Computed values

We ran RPBE on orthorhombic Au3Zr (Pmmn, #59) (with the a axis shorter than b) (remark: not checked against measurements) and found that its squared Drude plasma energy (along a) is 14.6 eV², its squared Drude plasma energy (along b) is 26.4 eV² and its squared Drude plasma energy (along c) is 11.7 eV².